Simulation summary

| compound | symmetry | theory | result |
|---|---|---|---|
| Hf$_3$AlB$_8$ | P6/mmm | r2SCAN | r2SCAN electron-phonon resistivity at 300 K in the lowest-resistivity direction 10.47 μΩ·cm; resistivity anisotropy ρ$_{max}$/ρ$_{min}$ (r2SCAN) 1.52; phonon-limited resistivity at 77 K from the Ziman formula (r2SCAN) 0.83 μΩ·cm; phonon-limited temperature coefficient of resistivity α (r2SCAN, 300 K) 0.511 % per K; Drude momentum relaxation time at T = 300 K calculated with r²SCAN 25.2 fs; intraband plasma energy at the r2SCAN level 4.05 eV |
| Hf$_6$CO | P-31c | r2SCAN | r2SCAN electron-phonon resistivity at 300 K in the lowest-resistivity direction 42.18 μΩ·cm |
| Nd$_2$NiAl$_4$Ge$_2$ | I4/mmm | r2SCAN | r2SCAN electron-phonon resistivity at 300 K in the lowest-resistivity direction 19.82 μΩ·cm |
| La$_4$Ni$_3$Ir | Pmm2 | r2SCAN | r2SCAN electron-phonon resistivity at 300 K in the lowest-resistivity direction 33.67 μΩ·cm |